DFT results

[DFT (r2SCAN)] V_O near the a-La2O3/a-SiO2 interface, 2.9 Å deep in the a-La2O3 layer measured from interface 2, bonded to 4 La (remark: one site in one model; the glass itself may hold the carrier; includes a wider rearrangement of the stack; the carrier is trapped on other atoms nearby; not converged with the cell's size; the same calculation in HSE06 missed its lab check): Fermi level above the amorphous La2O3 VBM at which charge states +1 and 0 have equal formation energy = 3.64 eV
[TASK] V_O near the a-La2O3/a-HfO2 interface, 2.2 Å deep in the a-HfO2 layer measured from interface 2, bonded to 4 Hf (remark: one site in one model; the same calculation in HSE06 missed its lab check): Fermi level above the amorphous La2O3 VBM at which charge states 0 and -2 have equal formation energy = 3.60 eV